First-principles data

r²SCAN gives Ni₂Au₃Zn₂Ga [#123] a decomposition energy (negative if stable) of 35 meV/atom and a total DOS at the Fermi energy of 0.36 per eV per atom. r²SCAN gives the (001) surface of BaPtZn [P4/nmm] an E_surf of 0.3 J/m². r²SCAN gives Ba₂Be₂Al₂O₇ [#149] a calculated bandgap of 4.5 eV. r²SCAN gives Ta₃WSi₂ [#42] a bulk modulus B of 244 GPa. HSE06 with spin-orbit coupling gives AgTaS₃ [#63] a calculated bandgap of 0.4 eV. HSE predicts that Ca₂HfO₄ [#26] has a calculated bandgap of 5.9 eV. r²SCAN gives Sc₂Co₃Ge (10-13) [#194] an E_surf of 1.8 J/m². r²SCAN gives fcc Rh (331) an E_surf of 2.6 J/m². r²SCAN+U predicts that Li₄Ni(PO₄)₂ [#14] has a bulk modulus B of 47 GPa. r²SCAN+rVV10 predicts that CsSc₂AsSe₂ [#194] has a ΔH_f of -1.8 eV/atom. In experiments on BaF2 (fluorite, Fm-3m), the surface energy is 0.28 J/m² (controlled cleavage). r²SCAN predicts that the (100) surface of orthorhombic BaF2 [Pnma] has an E_surf of 0.5 J/m². r²SCAN predicts that ScGaTe₃ [#36] has a bulk modulus B of 20 GPa.